## Cu2SO4 (space group Fddd), sheet, 2 layers
PBE0+D3(BJ)-ATM results
ionisation energy: 6.47 eV

## beta-NaFeO2-type ZnGeN2, (100) surface plane, 11.0-Å-thick slab
optB88-vdW results
ionisation energy: 5.79 eV

## rhombohedral Sb2Te3, ultrathin sheet, 3-layer
r2SCAN+D3(BJ) results
ionisation energy: 4.73 eV

## diamond cubic Si, (111) surface plane, hydrogen-terminated film, 15.8 Å thick
revTPSS results
ionisation energy: 4.83 eV

## rock-salt ScN, (001) surface plane, 8.9-Å-thick slab
PW91 results
ionisation energy: 3.52 eV

## BiLaO2I2, ultrathin sheet
PBE+rVV10L results
remark: doubtful
ionisation energy: 6.44 eV

## hexagonal GaInO3 (space group P63/mmc, hexagonal), (10-10) surface plane, 8.6-Å-thick slab
GGA-PBEsol results
ionisation energy: 6.19 eV

## 1T-HfSe2 (space group P-3m1, trigonal), ultrathin sheet, 2-layer
HSE results
ionisation energy: 5.95 eV

## CdI2-type SnSe2, ultrathin sheet, 2-layer
PBE+D3 results
ionisation energy: 6.06 eV

## orthorhombic ordered Sn0.5Ge0.5O2 (space group Cmmm, orthorhombic), (100) surface plane, 12.9-Å-thick slab
GGA-PBEsol results
ionisation energy: 8.00 eV

## zinc-blende Si0.5Ge0.5, (110) surface plane, hydrogen-terminated film, 3.9 Å thick
HSE06@PBE results
ionisation energy: 5.42 eV

## rhombohedral BiPt2Lu2Sb (space group R3m, rhombohedral), (11-20) surface plane, 9.2-Å-thick slab
GGA-PBE results
ionisation energy: 3.48 eV

## trigonal C2Si (space group P3m1, trigonal), (11-20) surface plane, 8.8-Å-thick slab
WC results
ionisation energy: 4.89 eV

## tetragonal ZnYAsO (space group P4/nmm, tetragonal), (100) surface plane, 4.0-Å-thick slab
LDA results
ionisation energy: 4.38 eV

## monoclinic Mo6Li2P3Cl3 (space group Pm, monoclinic), ultrathin sheet, 1 layer thick
PBE+D3(BJ) results
remark: doubtful
ionisation energy: 4.03 eV

## monoclinic BaAsBr (space group Cc, monoclinic), (010) surface plane, 9.8-Å-thick slab
LDA results
remark: doubtful: the cells may differ in a second way, such as a distortion that only some of them made, so their differences needn't come from the stated change
ionisation energy: 3.86 eV